Simulation summary

compound; symmetry; system; method; remark; result
CaPtGe; P63/mmc, hexagonal; -; DFT (PBEsol); -; "density of electronic states g(E) within roughly 0.2 eV on either side of the Fermi level 0.492 states/eV per atom; direction-averaged ωp 5.566 eV; intraband plasma frequency ωp (E ∥ ab) 5.756 eV; free-carrier plasma energy in the c direction 5.164 eV; (ρλ)_avg over directions 11.89 10⁻¹⁶ Ω m²; basal-plane resistivity scaling figure of merit (ρ0λ) 11.70 10⁻¹⁶ Ω m²"
ScRu2P2; I4/mmm, tetragonal; -; DFT (PBEsol); -; "density of electronic states g(E) within roughly 0.2 eV on either side of the Fermi level 0.391 states/eV per atom; GH 98.77 GPa; Young's modulus (Voigt–Reuss–Hill average) 254.9 GPa; C11 352.5 GPa; C12 147.3 GPa; C13 120.5 GPa"
WMoSi4; P4/mmm; -; r2SCAN meta-GGA; -; "density of electronic states g(E) within roughly 0.2 eV on either side of the Fermi level 0.070 states/eV per atom; direction-averaged ωp 2.473 eV; intraband plasma frequency ωp (E ∥ ab) 2.319 eV; free-carrier plasma energy in the c direction 2.756 eV; (ρλ)_avg over directions 55.82 10⁻¹⁶ Ω m²; basal-plane resistivity scaling figure of merit (ρ0λ) 60.45 10⁻¹⁶ Ω m²"
NiAlP; F-43m, cubic; -; DFT (PBEsol); -; "density of electronic states g(E) within roughly 0.2 eV on either side of the Fermi level 0.184 states/eV per atom; Fermi velocity averaged over the Fermi surface 4.858 10⁵ m/s; GH 51.12 GPa; Young's modulus (Voigt–Reuss–Hill average) 137.6 GPa; C11 184.1 GPa; C12 130.5 GPa"
CaIrCoSi2; I-4m2, tetragonal; -; HSE06 hybrid DFT; -; "density of electronic states g(E) within roughly 0.2 eV on either side of the Fermi level 0.224 states/eV per atom; GH 96.37 GPa; Young's modulus (Voigt–Reuss–Hill average) 233.8 GPa; C11 284.4 GPa; C12 84.34 GPa; C13 72.50 GPa"
FePdCu2; P4mm, tetragonal; +2% strain along [100], no Poisson relaxation; r2SCAN meta-GGA; -; "density of electronic states g(E) within roughly 0.2 eV on either side of the Fermi level 0.513 states/eV per atom; Fermi velocity averaged over the Fermi surface 4.864 10⁵ m/s; spin polarization P close to the Fermi level -44.51 %; largest local spin magnetic moment μ_spin 3.219 Bohr magnetons; ΔE vs. the undeformed cell 3.712 meV/atom; σ_uniaxial (tensile > 0) 4.585 GPa"
NiAs-type aluminum arsenide; P63/mmc, hexagonal; -; TASK; -; density of electronic states g(E) within roughly 0.2 eV on either side of the Fermi level 0.080 states/eV per atom
Cu2HgTe2; Pmmn, orthorhombic; -; HSE06 hybrid DFT; doubtful; density of electronic states g(E) within roughly 0.2 eV on either side of the Fermi level 0.342 states/eV per atom